[HSE06 on r²SCAN geometries (VASP)] SiC (P63mc), Te on Si's site at the single Shockley stacking fault (3,1) on (0001), 4H polytype, Zhdanov numbers counted towards the Si face, charge 0 (remark: not checked against measurements; a lower structure may be missing): E_seg (site nearest the SF plane vs. bulk k site, negative = bound) = -0.189 eV
[PBE0-D3(BJ)//ωB97X-D3(BJ)] gaseous InMe2Ph, name: dimethyl(phenyl)indium (remark: not checked against measurements): vertical ionization energy = 8.59 eV, AIE = 7.89 eV, EA (adiabatic) = 0.47 eV, vertical photodetachment energy of the anion = 1.21 eV
[r²SCAN ΔSCF] diamond cubic Si (Fd-3m), complex of H in an interstitial position and substitutional Pt, charge -1, atom: Si with 3 Si at 2.32 to 2.34 Å and 1 Pt at 2.36 Å, 2.4 Å from the defect (remark: such values missed their lab check; the ground state's spin is unsure; one k-point can split like atoms by about 0.3 eV; the frozen core may make Si's shifts 10 to 20% too large): Si 2p core-level binding energy shift from the defect-free crystal = -0.79 eV, Si 2p initial-state CLS vs. defect-free bulk = -0.72 eV, screening contribution to the Si 2p binding-energy shift with respect to the pristine crystal = -0.07 eV
[binary-encounter-Bethe (BEB) theory on Hartree-Fock orbitals with an ωB97M-V threshold] gaseous OiPr, name: isopropoxyl radical: peak electron-impact TICS = 8.92 Å²
[r2SCAN] non-crystalline In–Ga–Zn oxide with [In]:[Ga]:[Zn] = 2:1:1, O atom (bonded to 1 In, 1 Ga and 1 Zn; 3.93 Å from the defect) at interstitial H (charge +1; as a hydroxyl; nearest metals Zn at 2.5 Å, Ga at 2.5 Å, In at 2.6 Å, Ga at 2.7 Å and In at 2.8 Å) (remark: such values missed their lab check; a learned potential made the glass): oxygen-17 quadrupolar coupling C_Q = 3.61 MHz, asymmetry parameter of the nuclear quadrupole interaction = 0.32
[transition-state theory with Eckart tunneling on PBE0-D3(BJ)//ωB97X-D3(BJ)] gas-phase addition of N2H4 to MoO2I2 to form MoO(NH2NH)(OH)I2 (remark: not checked against measurements; may be far slower at low pressure): log10 of the bimolecular rate constant in cm³/(molecule·s) at 100 °C (high-pressure limit) = -21.0, log10 of the bimolecular rate constant in cm³/(molecule·s) at 200 °C (high-pressure limit) = -19.9, log10 of the bimolecular rate constant in cm³/(molecule·s) at 300 °C (high-pressure limit) = -19.0, log10 of the bimolecular rate constant in cm³/(molecule·s) at 400 °C (high-pressure limit) = -18.4
[a collision-limit estimate on CCSD(T)//PBE0-D3(BJ)] gas-phase reaction SeH(SiMe3) → SeH + SiMe3 (remark: not checked against measurements): log10 of the upper limit to the high-pressure-limit rate constant (s⁻¹) at 200 °C = -20.9, log10 of the upper limit to the high-pressure-limit rate constant (s⁻¹) at 300 °C = -14.3, log10 of the upper limit to the high-pressure-limit rate constant (s⁻¹) at 400 °C = -9.6
[r2SCAN] amorphous In-Ga-Zn oxide (In:Ga:Zn = 4:2:3), O atom (bonded to 1 Ga and 2 Zn; 3.77 Å from the defect) at interstitial H (charge +1; as a hydroxyl; nearest metals Zn at 2.2 Å, Zn at 2.6 Å, In at 2.6 Å, In at 2.7 Å and In at 2.8 Å) (remark: not checked against measurements; a learned potential made the glass; without the cell's charged background, about 0.2 eV higher per unit of positive charge; with the core hole its sign may differ): O 1s binding energy shift in the initial-state approximation, relative to the O mean in the pristine film = -0.05 eV, defect-induced initial-state shift in the O 1s binding energy of the same atom = 0.16 eV
[RPBE ΔSCF on r²SCAN+rVV10 geometries] (2×2)-O_hcp/Ru(0001) at θ_O = 0.25, C atom (bonded to 3 H and N; C-N 1.46 Å; one of 4 alike) of intact adsorbed HfCp(NMe2)3, adsorbate coverage of 0.99 per nm² (remark: not checked against measurements): ΔBE(C 1s) vs. C bonded to 3 H and N in HfCp(NMe2)3(g) (adsorbate-free surface work function added) = -0.38 eV
[LAK on r²SCAN geometries] low-density non-crystalline InGaZnO4 (mass density 4.75 g/cm³), Zn atom (bonded to 4 O at 1.93 to 2.10 Å), defect-free, melt-quenched sample 8 (remark: such values missed their lab check; a learned potential made the glass): electric quadrupole interaction constant C_Q(⁶⁷Zn) = 28.1 MHz
[a collision-limit estimate on PBE0-D3(BJ)] gas-phase reaction AlMe3(PMe3) → AlMe3 + PMe3 (remark: not checked against measurements): log10 of the upper limit to the high-pressure-limit rate constant (s⁻¹) at 200 °C = 7.4, log10 of the upper limit to the high-pressure-limit rate constant (s⁻¹) at 300 °C = 9.2, log10 of the upper limit to the high-pressure-limit rate constant (s⁻¹) at 400 °C = 10.5
[rev-vdW-DF2//r²SCAN+rVV10] Ge(111), with one Cl on each top Ge atom, etch step (*Ge)3GeCl + Cl(g) → (*Ge)2GeCl2 + *Ge• (Cl• breaking the Ge-Ge back bond), 1.25 nm² cell (remark: r2SCAN+rVV10 missed its lab check on barriers; a barrierless path may exist; a lower path may exist; its electronic state is in doubt; semilocal DFT tends to lower or remove radicals' barriers; the saddle may be that of another motion; without the halogen atom's spin-orbit coupling): ETS relative to the separated reactants = -0.72 eV
[binary-encounter-Bethe (BEB) theory on Hartree-Fock orbitals with an ωB97M-V threshold] gaseous Sb(CF3)Cl2, name: dichloro(trifluoromethyl)antimony (remark: not checked against measurements): total cross section for ionization by electron impact at 12 eV = 0.213 Å², total cross section for ionization by electron impact at 15 eV = 1.19 Å², total cross section for ionization by electron impact at 20 eV = 3.76 Å², total cross section for ionization by electron impact at 30 eV = 8.00 Å², total cross section for ionization by electron impact at 50 eV = 12.0 Å², total cross section for ionization by electron impact at 70 eV = 13.2 Å²
[binary-encounter-Bethe (BEB) theory on Hartree-Fock orbitals with an ωB97M-V threshold] gaseous C2F5COF, name: pentafluoropropionyl fluoride (remark: not checked against measurements): electron-impact ionisation rate coefficient for Maxwellian electrons at kT = 2 eV = 1.8e-17 m³/s, electron-impact ionisation rate coefficient for Maxwellian electrons at kT = 3 eV = 2.7e-16 m³/s, electron-impact ionisation rate coefficient for Maxwellian electrons at kT = 5 eV = 3.5e-15 m³/s, electron-impact ionisation rate coefficient for Maxwellian electrons at kT = 10 eV = 3.3e-14 m³/s
[LDA on r²SCAN+rVV10 geometries] Y_Al–O_N complex at the 180° domain wall lying in the (10-10) plane of wurtzite AlN, zigzag IDB* with a defect of charge +1 per 93 Å² of wall, located at (0.333, 0.667, 0) and (-0.333, 0.333, 0) in non-polar parent coordinates (remark: not checked against measurements; uncorrected for its images' field, which can attract the wall): defect binding energy at the domain wall, where positive values favour binding = 0.217 eV, energy difference between the two domains (absolute value) = 0.000 eV
[LC-ωPBE-D3(BJ)/SMD//B3LYP-D4 with no outer waters] aqueous ligand substitution [SiO(OH)3]⁻ + C3H6O3 → [Si(C3H4O3)(OH)3]⁻ + H2O, ligand, in any protonation state: L-lactate (remark: not checked against measurements, and ωB97M-V/SMD's mean absolute error on binding constants is 8.1 log units): base-10 logarithm of the equilibrium constant at 25 °C = 10.6